{"compound": "N-covered Ag(111) at a coverage of 4.6 N atoms/nm², starting from the clean surface", "system": "removal of one surface atom as Ag(g), 0.86 nm² cell", "method": "RPBE//r²SCAN+rVV10", "remark": "not checked against measurements; a rebuilt layer, which a real surface needn't reach; an upper bound; r2SCAN+rVV10's magnetism here may be an artefact", "E_rem, lowest value among the sites found, any ligands sourced from the surface [eV]": 1.36}
{"compound": "GeO2 (amorphous)", "system": "one N2 molecule, at one cell's lowest site, centred 3.13 Å from the nearest atom of the undisturbed glass, closest contact N to O 3.08 Å, at rest", "method": "r²SCAN+rVV10", "remark": "a learned potential made the glass", "harmonic wavenumber ν̃ of the highest-frequency guest mode in a rigid glass matrix [cm^-1]": 2500, "2nd highest harmonic eigenfrequency of the guest with the glass immobilised [cm^-1]": 130, "harmonic vibrational frequency of the guest's 3rd highest mode with the glass atoms frozen [cm^-1]": 100, "4th highest guest harmonic frequency in the frozen-host approximation [cm^-1]": 90, "5th highest guest harmonic frequency in the frozen-host approximation [cm^-1]": 70, "6th highest guest harmonic frequency in the frozen-host approximation [cm^-1]": 50}
{"compound": "a-InGaZnO (In:Ga:Zn = 3:2:1)", "system": "O atom (bonded to 3 In and 1 Ga at 1.87 to 2.29 Å), defect-free, quenched sample 3", "method": "r²SCAN", "remark": "such values missed their lab check; a learned potential made the glass", "¹⁷O quadrupolar coupling constant C_Q [MHz]": 2.48, "electric field gradient asymmetry parameter": 0.16}
{"compound": "the aqueous cleavage of the Al-N bond of Al(OH)F(H2O)-NHAl(OH)2(H2O) (a cluster model of AlN) by HF2⁻", "system": "3 further explicit waters, etchant at 1 mol/L, a path on which the metal first binds the new group", "method": "r²SCAN-D4/SMD//B3LYP-D4", "remark": "this method missed its lab check; the change with temperature is unreliable; rough, as its top isn't a saddle; the metal has fewer neighbors than in many solids, so may react far more easily than its film; the metal may hold too few waters; ωB97M-V's barriers on metals are below measured ones; forms with a further bridge, which can be much lower, were left out", "base-10 logarithm of the per-bond Eyring rate in s⁻¹ at 80 °C and an etchant concentration of 1 mol L⁻¹": 7.2}
{"compound": "diffusion of the pair of substitutional S and a vacancy on Cu sites along the coincidence interface of Al-terminated θ-CuAl2(001) with TiN(001)", "system": "matched at 1:4 surface cells, rotated by 0°, TiN strained by 0.3% and 0.3%", "method": "r²SCAN", "remark": "this method missed its lab check; an idealized interface; a path might leave an antisite behind; the defect's lowest form includes an antisite, and might come apart; a lower path may exist", "lowest-direction migration energy relative to bulk [eV]": 0.37, "migration barrier in the easiest direction minus the bulk's, plus the segregation energy [eV]": 0.13}
{"compound": "glassy SiO_x at x = 1.5 (Si44O66 structural model)", "system": "one HF molecule", "method": "transition-state theory on r²SCAN+rVV10", "remark": "not checked against measurements; the glass is a bond-switching model; may hold only below about 10^2 Pa; uncertain by an order of magnitude or more; a real film may be far more permeable; in some cells a lower path may be missing", "decadic logarithm of the gas permeability coefficient in mol/(m s Pa), low-concentration limit, 25 °C, median of 5 model cells": -17.1}
{"compound": "a-InGaZnO (In:Ga:Zn = 2:3:1)", "system": "O atom (bonded to 1 In, 1 Ga and 1 Zn; 3.67 Å from the defect) at interstitial H (charge +1; as a hydroxyl; nearest metals Ga at 2.5 Å, In at 2.6 Å, In at 2.8 Å, In at 2.8 Å and In at 3.1 Å)", "method": "r²SCAN", "remark": "such values missed their lab check; a learned potential made the glass", "¹⁷O quadrupolar coupling constant C_Q [MHz]": 3.97, "electric field gradient asymmetry parameter": 0.51}
{"compound": "wurtzite AlN", "space_group": "P63mc", "system": "Ti on Al's site next to Zr on Al's site, charge -1, spin 1/2, about Cs symmetry, nucleus: Ti with 4 N at 2.01 to 2.09 Å, part of the defect, 2.66 Å from the atom with the most spin", "method": "HSE", "remark": "transition-metal guests' couplings missed their lab check; the ground state is unsure", "⁴⁷Ti hyperfine matrix eigenvalue with the smallest absolute value [MHz]": 1.08, "⁴⁷Ti hyperfine matrix eigenvalue with the second-largest absolute value [MHz]": -2.87, "⁴⁷Ti principal hyperfine coupling constant (largest in magnitude) [MHz]": -22.5, "core contribution to A_iso(⁴⁷Ti) [MHz]": -2.56}
{"compound": "reaction Ru(C2H5)Cp(CO)2* → Ru(C2H5)Cp(CO)* + CO* on Ru(10-15) precovered with 8.9 O per nm²", "system": "1.69 nm² cell", "method": "harmonic transition-state theory on rev-vdW-DF2", "remark": "this method missed its lab check on clean surfaces' barriers; the layer rearranges into a higher form than its reference, and a lower one may exist; the layer has a lower arrangement that the search missed; the barrier may be too high, as the path starts above the reactants' lowest state; the search may have missed a lower arrangement of the layer; may be too fast, as any rise to the separated fragments isn't counted", "log10 kf(200 °C) in s⁻¹": 5.0, "log10 kf(300 °C) in s⁻¹": 6.4, "log10 kf(400 °C) in s⁻¹": 7.3}
{"compound": "α-quartz silicon dioxide", "system": "K at an interstitial site complexed with a substitutional Ga impurity at the Si site, charge +1, spin 1/2, about C1 symmetry, nucleus: O with 1 Si at 1.69 Å and 1 Ga at 1.93 Å, with the most spin", "method": "HSE", "remark": "HSE06, which gave the structure, may spread the hole too far", "integrated p spin density inside the atomic PAW sphere [electrons]": 0.583}
{"compound": "interstitial C defect in the near-interface region of a SiO2/4H-SiC(1-100) stack", "system": "1.2 Å into the amorphous SiO2 from interface 2, bonded to 1 C + 3 Si at charge +2, bonded to 4 Si at charge -2", "method": "HSE", "remark": "one site in one model; shallow levels aren't counted; includes a wider rearrangement of the stack; its rebonding leaves an atom further out short of a bond; the defect moves or rebonds away from this site; its depth differs with its charge", "stable charge state at the VBM of 4H-SiC [e]": 2, "equilibrium charge state at EF = EC in 4H-SiC [e]": -1}
{"compound": "reaction Ni(acac)2* → Ni(CH3C(O)CHC(CH2)O)(acac)* + H* on Al-terminated Ni2Al3(10-11)", "system": "acac: acetylacetonate", "method": "rev-vdW-DF2", "remark": "this method missed its lab check", "activation barrier relative to the adsorbed reactant [eV]": 0.86, "transition-state energy referenced to the vapour-phase reactant [eV]": -4.64}
{"compound": "tetragonal strontium titanium oxide", "space_group": "No. 140", "system": "H at an interstitial site complexed with a substitutional Na impurity at the Sr site, charge 0, C1 but nearly Cs symmetry, local vibrational mode: the only one, mainly a stretch of O-H", "method": "PBEsol at r²SCAN's lattice", "remark": "the perfect host has unstable modes in r2SCAN", "mode frequency (harmonic) [cm^-1]": 3584}
{"compound": "Ni diffusion along the Σ3(112)[1-10] symmetric tilt GB in fcc Al", "method": "RPBE", "remark": "the same calculation in r2SCAN missed its lab check; may depend on the cell's width", "migration activation energy Em of interstitial(cy) Ni parallel to [11-1] [eV]": 1.29}
{"compound": "aq. H2O2 oxidation of Ga(OH)2(H2O)-AsH2 (Ga-As bond, GaAs cluster model)", "system": "6 further explicit waters, etchant at 1 mol/L, multistep oxidation", "method": "ωB97M-V/C-PCM//B3LYP-D4", "remark": "this method missed its lab check; includes the metal's uptake of water; the metal may hold too few waters", "free energy of the pre-reaction complex with respect to the isolated reactants at 25 °C [kJ mol⁻¹]": -16.2, "Gibbs energy of the first transition state relative to the separated reactants (Ga-O forms, Ga-O breaks and 2 H transfers, 25 °C) [kJ/mol]": 37.5, "relative free energy of the pre-cleavage intermediate carrying a new non-aqua ligand on the metal (25 °C, sum of isolated reactants set to zero) [kJ mol⁻¹]": -8.2, "G_rel of the product complex (25 °C, reference: infinitely separated reactants) [kJ mol⁻¹]": -311.6}
{"compound": "aqueous reaction Si(NH2)F2-NHSiH3 + H2PO4⁻ (Si–N scission, SiN_x cluster model)", "system": "3 further explicit waters, etchant at 1 mol/L, associative path", "method": "ωB97M-V/C-PCM//B3LYP-D4", "remark": "this method missed its lab check; the change with temperature is unreliable; probably overstates the barrier, as another protonated group would leave first; ωB97M-V's Si-N barriers are far below those from measured etch rates", "base-10 logarithm of the per-bond Eyring rate in s⁻¹ at 80 °C and an etchant concentration of 1 mol L⁻¹": 6.2, "base-10 logarithm of the per-bond Eyring rate in s⁻¹ at 160 °C and an etchant concentration of 1 mol L⁻¹": 6.3}